Q: What does LAK on r2SCAN geometries give for an O vacancy holding one H (charge 0; as H on metal; the missing O was bonded to 1 Ga and 2 Zn; nearest metals Ga at 1.7 Å, Zn at 1.8 Å, Zn at 1.8 Å, In at 3.1 Å and Zn at 3.5 Å) in InGaZnO4 in a low-density amorphous state at 5.24 g/cm³ (remark: not checked against measurements; a learned potential made the glass; it may ionize in a larger cell; this form is never the stable one in HSE06)?
A: The root-mean-square width of the entire electron spin resonance spectrum arising from indium, gallium and hydrogen hyperfine interactions is 62.6 mT, the standard deviation of the full EPR spectrum due to In, Ga and H hyperfine splittings excluding the largest-contributing nucleus is 43.3 mT and the spin PR (fraction of the ~170-atom supercell) is 0.052.